Calculated properties

Co8NbTa3 (No. 44) | PBEsol | mean Nb–neighbor distance (16 nearest neighbors): 2.785 Å